Simulation summary

r2SCAN+rVV10 run on BF3 adsorbed on hydroxylated monoclinic HfO2(001), with 7.6 bridging OH per nm², coverage 0.95 per nm², intact finished: min. d(F–Hf), adsorbate F to surface Hf = 2.23 Å, min. d(B–O), adsorbate B to surface O = 1.46 Å, shortest O-H···F hydrogen bond length, from surface H to acceptor F = 1.72 Å, largest B-F bond length change, adsorbed minus free molecule = 0.191 Å